Compound & Symmetry & Method & Remark & Result \\
\hline
Ti$_{4}$NbN$_{5}$ & Immm, orthorhombic & DFT (PBE) & doubtful: it includes the strain energy of another functional's geometry & enthalpy of formation -1.59 eV/atom \\
ordered Sc$_{0.5}$In$_{0.5}$N & R-3m, rhombohedral & PET-MAD-S 1.6 (machine-learned potential) & - & lowest optical phonon frequency at Γ (imaginary shown as negative) 155.4 cm⁻¹ \\